We ran DFT-LDA on cubic AgTl₂AlF₆ (Fm3̄m) (remark: doubtful: it includes the strain energy of another functional's geometry) and found that its ΔH_f is -2.42 eV/atom. We ran DFT (PBEsol) on In5Al2P4As3 (R3m) (+1.6% biaxial strain in the (0001) plane) and found that its softest optical mode frequency at q = 0 (negative if unstable) is 29.16 1/cm. When monoclinic CaY₂S₃O (Cm) is calculated with r2SCAN meta-GGA, the average electron effective mass is 0.92 mₑ. We ran DFT (PBEsol) on trigonal SrSnTeO₆ (P312) and found that its K_0 is 95 GPa. When orthorhombic YPdAl₂ (Cmcm) is calculated with SevenNet-l3i5 (machine-learned potential) (remark: without LO-TO splitting), the ω_max(Γ) is 312 1/cm. When cubic Ca₄Ni (Pm3̄m) is calculated with MS2, the ΔH_f is 0.06 eV/atom. We ran AM05 on hexagonal TiRu₆P₄ (P6̄m2) and found that its DOS within ~0.4 eV of E_F is 0.430 states/eV per atom. We ran LAK on orthorhombic LaAg₃Si₂ (Cmmm) (on the lattice of LaAg3Al2) and found that its theoretical bandgap is 0.00 eV.